Computed values

## Al-terminated θ-CuAl2(110) / 7 atomic planes of Ta-terminated rock-salt TaN(111) / Al-terminated θ-CuAl2(110) junction, bottom/middle/top, surface cell ratio 3:7:3, ε_max = 2.1%, in-plane rotation of close-packed rows between adjacent crystals 17° (lower interface), 17° (upper interface)
r2SCAN results
remark: an idealized interface; a lower structure may exist
interfacial separation between TaN and the overlying CuAl2: 2.27 Å
minimum N-Al distance at the interface between the TaN and the upper CuAl2: 3.50 Å
minimum N-Cu distance at the interface between the TaN and the upper CuAl2: 3.30 Å
minimum Ta-Al distance at the interface between the TaN and the upper CuAl2: 2.78 Å
minimum Ta-Cu distance at the interface between the TaN and the upper CuAl2: 2.55 Å

## Ti2N [P4_2/mnm], Al diffusing by the vacancy mechanism, substituting for Ti, as a complex with a vacant Ti site
optB86b-vdW on r2SCAN geometries results
remark: not checked against measurements
solute–vacancy binding energy (positive = attractive): 0.29 eV

## CO on an otherwise clean Al(111) surface, molecular adsorption, coverage 0.91 nm⁻²
r2SCAN+rVV10 results
remark: this method missed its lab check
electronic adsorption energy ΔE_ads, exothermic negative: -0.54 eV

## bare Rh(111), Hf atom (in C6H18HfN3; bonded to 3 N, and to 3 Rh of the surface) of the adsorbed product of the step Hf(NMe2)4 → Hf(NMe2)3* + NMe2*, coverage 1.01 per nm²
r2SCAN ΔSCF on r2SCAN+rVV10 geometries results
remark: its lab check passed, but had no case like this; its calibration, in a metal, may not carry over; the product may have lower forms; less sure for a transition metal in a compound
Hf 4f7/2 binding energy (referenced to the Fermi level, calibrated to one measured line): 14.98 eV

## gas-phase protolysis CoCp(CO)2 + HCl → CoCl(CO)2 + CpH
ωB97M-V//ωB97X-D3(BJ) results
remark: this method missed its lab check on activation energies
enthalpic barrier at 298 K from infinitely separated reactants along the triplet reaction path: 51.3 kJ/mol

## beta-Ga2O3 [C2/m], Cr on Ga's site, octahedral Ga site, neutral, 3 unpaired electrons, 1e20 defects/cm³
r2SCAN + T-matrix and Boltzmann transport results
remark: this method missed its lab check; leaves out scattering by the defect's spin or reorientation; the longest shear waves are probably too slow
average phonon-defect scattering rate at 1 THz due to the mass difference only: 0.0051 ns⁻¹

## gaseous GaMe2(AsH3), name: (arsine)dimethylgallium
r2SCAN-D4//ωB97X-D3(BJ) results
remark: not checked against measurements
vertical IP: 6.29 eV
AIE: 5.38 eV
electron affinity (vertical): 0.37 eV
AEA: 0.90 eV
vertical photodetachment energy of the anion: 1.19 eV

## Hf0.5Zr0.5O2 (polar orthorhombic Pca2₁) doped with Y on 6.25% of the cation sublattice and charge-balanced by vacancies on 1.56% of O sites, (111) epitaxial film, biaxial strain of +3%, alloy modelled by one Hf15Zr15Y2O63 SQS, spatially uniform switching where the spacer layers turn polar and the polar layers turn into spacers
r2SCAN+rVV10 results
remark: the band's highest image may be no saddle
transition-state volume per cation: 35.21 Å³
calculated band gap (at the transition state): 3.9 eV

## AlN(0001), with three F for every four top Al atoms, etch step *AlF2 + HF(g) → *AlF2-F + H (on 1 N) (HF splitting its H-F bond), supercell cross-section 1.00 nm²
HSE06-D3(BJ)//r2SCAN+rVV10 results
remark: not checked against measurements; other bonds change too; the polar slab has an unscreened field; the product isn't quite the equation's
relative energy of the product (separated reactants = 0): -1.12 eV

## gaseous Mo(CF3)F5
PBE0-D3(BJ) results
dipole moment: 0.09 D
HOMO level: -9.77 eV
calculated HOMO/LUMO gap, ΔEH-L: 4.52 eV
zero-point energy (ZPE): 71.0 kJ/mol
absolute entropy at 298 K (standard state): 427 J/(mol K)
harmonic wavenumber of the strongest infrared band: 1106 1/cm

## gas-phase dissociation TiF2(NMe2)2 → TiF(NMe2)2 + F
r2SCAN-D4//ωB97X-D3(BJ) results
remark: not checked against measurements
bond dissociation energy at 0 K: 6.29 eV

## neutral Li atom interacting with a neutral Au atom in vacuum, μ < 0 if Au is δ−, lowest-energy electronic solution found
scalar-relativistic r2SCAN results
dipole moment function μ(R) at R = 0.9 Å: -4.72 D
dipole moment function μ(R) at R = 1 Å: -5.30 D
dipole moment function μ(R) at R = 1.1 Å: -4.93 D
dipole moment function μ(R) at R = 1.2 Å: -4.41 D
dipole moment function μ(R) at R = 1.3 Å: -4.10 D
dipole moment function μ(R) at R = 1.4 Å: -3.97 D

## InGaZnO4 [P2/m], substitutional Ir impurity at the Ga site, cation-ordered supercell, global-minimum configuration found per charge state
DD-r2SCAN results
remark: the supercell may bias an open shell's anisotropy; not checked against measurements
gradient of formation energy against tensile biaxial strain, (001) plane, charge +1, p-type limit (EF at VBM): -5 meV/%
dE_f/dε (uniaxial stress ∥ [100], tensile ε > 0, q = +1, EF = E_VBM): 29 meV/%

## clean W(110) surface, bis(cyclopentadienyl)dimethylhafnium adsorbed on a full inhibitor layer of acetylacetone (enol) (bound by Hacac → C5H7O2* + ½ H2; 2.7 per nm²), simulation cell cross-section 1.48 nm²
r2SCAN+rVV10 results
nearest molecule-to-inhibitor H-H distance: 2.15 Å
height of the precursor's Hf relative to the undisturbed layer's topmost non-H atom: 3.5 Å
net Bader charge of the adsorbed molecule: 0.00 e

## gaseous AlMe2F⁺, doublet, cation of: fluorodimethylaluminium
ωB97X-D3(BJ) results
shortest distance from the central aluminum atom to a ligand carbon atom: 1.932 Å
maximum centre-to-ligand Al–C distance: 2.188 Å
distance between Al and F: 1.620 Å
C–Al–C interatomic angle: 109 °
minimum bond angle θ(C–Al–F): 107 °
largest ∠C–Al–F: 144 °

## isolated Bi atom on substrate-free 1T-PtS2 single layer with a cross-layer S vacancy pair on nearest-neighbour top and bottom sites, adsorption site, 46-atom periodic sheet
HSE06+rVV10 on r2SCAN+rVV10 geometries results
energy of the highest occupied state referenced to the atom-side vacuum level: -6.16 eV
bottom empty electronic level, measured from the vacuum level on the side where the atom sits: -5.44 eV